Computed values

FeOF in P2$_1$/c | r2SCAN+U | volume: 11.0 Å3/atom